Calculated properties

HSE06 hybrid DFT run on tetragonal SrAg3Ga (space group I4mm, #107), (100) surface plane, 7.0 Å thick (remark: doubtful: it includes the strain energy of another functional's geometry) finished: surface energy = 0.73 J/m2